We ran HSE06 on Bi4Se4TeS (C2/m) and found that its calculated E$_{g}$ (direct) is 0.863 eV. We ran LDA (VWN) on L12 Fe$_{3}$Ga (Pm$\bar{3}$m) ([111] axis strained uniaxially by -0.75%) and found that its magnetization M is 1.67 μB per atom. When Co$_{3}$Si (P6$_{3}$/mmc) is calculated with AM05, the DOS within ~0.2 eV of E$_{F}$ is 1.090 states/eV per atom. We ran r2SCAN on FeLaO$_{6}$SnSr (Pc) (remark: not the ground state; doubtful) and found that its harmonic mean of the directional hole effective masses is 1.125 m₀. When MoNb$_{3}$W$_{4}$ (I4/mmm) (at 5 GPa) is calculated with SOGGA, the DOS within ~0.4 eV of E$_{F}$ is 0.499 states/eV per atom. We ran AM05 on CrGaB2O6 (R-3) (spins 120° spiral) and found that its largest local magnetic moment (spin contribution) is 2.400 μB and its energy relative to the ferromagnetically initialized state is 0.935 meV per Cr atom. We ran PET-OMat-S (machine-learned potential) on AlCu$_{2}$Rh$_{2}$Ti$_{3}$ (Pmm2) and found that its V/N is 14.7 A^3/atom. We ran PET-OMat-S+D3(BJ) (machine-learned potential) on Hg$_{3}$Te$_{5}$Zn$_{2}$ (I$\bar{4}$m2) and found that its enthalpy of formation is -0.20 eV/atom. When Ag$_{5}$AlCaGa (Cmcm) is calculated with PET-OMat-S (machine-learned potential), the V/N is 19.0 A^3/atom. We ran PBEsol on CoPt$_{3}$ (P4/nmm) and found that its enthalpy of formation is -0.01 eV/atom. When CMoNTa (R$\bar{3}$m) is calculated with SevenNet-0 (machine-learned potential), the enthalpy of formation is -0.50 eV/atom. When MgSe$_{2}$Zn (P3m1) ([0001] axis strained uniaxially by +3%) is calculated with PBEsol, the average electron effective mass is 0.13 m₀. We ran PBEsol on Ti$_{3}$N$_{4}$ (trititanium tetranitride) (Pnma) (lattice parameters set to Zr$_{3}$N$_{4}$ values) and found that its average nearest-neighbor distance ⟨d$_{NN}$⟩ is 1.960 angstrom and its average first-shell bond length around the Ti site is 2.275 angstrom. We ran EAM (force field) on Fe$_{2}$Mo (P6$_{3}$/mmc) (biaxially strained by +1.5% in the (11$\bar{2}$0) plane) and found that its V/N is 13.4 A^3/atom. When C$_{6}$H$_{6}$In$_{2}$F$_{2}$S$_{4}$ (P$\bar{1}$) (at 1 GPa) is calculated with r²SCANh, the calculated E$_{g}$ (direct) is 4.168 eV. When SnCl2F (I4/mmm) (at 4 GPa) is calculated with HSE06 (remark: doubtful), the harmonic mean of the directional hole effective masses is 0.433 m₀. We ran HSE06 on CaAl2Te4 (I422) (+3% biaxial strain in the (110) plane) and found that its calculated VBM–CBM gap is 2.04 eV. We ran r2SCAN on Cl$_{6}$Cs$_{2}$ScTl (P4/mmm) and found that its V/N is 33.6 A^3/atom. When Al$_{6}$GaP$_{8}$Sc (P3m1) is calculated with HSE06, the V/N is 21.1 A^3/atom. We ran r2SCAN on CrFe$_{5}$Pt (R3m) (remark: doubtful) and found that its DOS within ~0.2 eV of E$_{F}$ is 0.837 states/eV per atom, its spin polarisation near the Fermi level is -32.49 % and its largest local magnetic moment (spin contribution) is 3.107 μB. When Hf2ZrTaW4Si4 (Amm2) is calculated with PBEsol, the V/N is 15.7 A^3/atom. We ran PET-OMat-S (machine-learned potential) on CoHfMnRh (F$\bar{4}$3m) and found that its enthalpy of formation is -0.42 eV/atom. We ran mBJ on rh-diindium trioxide ([1$\bar{1}$00] axis strained uniaxially by -4.5%) (remark: doubtful) and found that its harmonic mean of the directional hole effective masses is 1.633 m₀. We ran HSE06 on B$_{6}$Bi$_{3}$PSb$_{2}$ (P3m1) ([1$\bar{1}$00] axis strained uniaxially by +2.4%) and found that its calculated E$_{g}$ (direct) is 0.386 eV, its energy relative to the unstrained structure is 6.360 meV atom⁻¹ and its uniaxial stress σ (positive in tension) is 4.847 GPa. When Co$_{2}$InMnN (P4/mmm) (ε = +1.6% along [001], all other strain components zero) is calculated with PBEsol, the energy relative to the unstrained structure is 1.395 meV atom⁻¹ and the uniaxial stress σ (positive in tension) is 3.478 GPa. We ran PET-OMat-S (machine-learned potential) on CdRu$_{2}$Sc$_{8}$Zn (I4/mmm) and found that its Hill shear modulus is 31.69 GPa, its isotropic Young's modulus in the Voigt–Reuss–Hill (VRH) scheme is 82.53 GPa, its second-order elastic constant C$_{11}$ is 113.7 GPa, its second-order elastic constant C$_{12}$ is 53.06 GPa, its second-order elastic constant C$_{13}$ is 57.06 GPa and its second-order elastic constant C$_{33}$ is 75.79 GPa. We ran PBEsol on AgCo$_{4}$Fe (Pmm2) and found that its V/N is 11.7 A^3/atom. We ran MVS on CoPd$_{2}$Zn (P4mm) (+1.5% biaxial (001) strain at constant perpendicular cell length) and found that its calculated VBM–CBM gap is 0.00 eV. When Ni3AuIn2 (P6/mmm) is calculated with PBEsol (remark: without LO-TO splitting), the highest optical phonon frequency at Γ is 250 cm-1. We ran PBEsol on As$_{3}$Fe$_{5}$Sb (Imm2) (shear strain of +4.5% between the [001] and [100] directions) and found that its average nearest-neighbor distance ⟨d$_{NN}$⟩ is 2.375 angstrom, its d$_{min}$(Sb–first shell) is 2.491 angstrom and its longest Sb bond length in the first coordination shell is 2.611 angstrom. When Ge$_{5}$STe$_{4}$ (Imm2) is calculated with r2SCAN, the calculated VBM–CBM gap is 0.42 eV. When Ba2Si3O8 (C2/m) is calculated with LDA (remark: doubtful: it includes the strain energy of another functional's geometry), the enthalpy of formation is -3.11 eV/atom. Experiment gives Ba2Si3O8 (P21/c) a formation enthalpy of -1002.5 kcal/mol (298 K).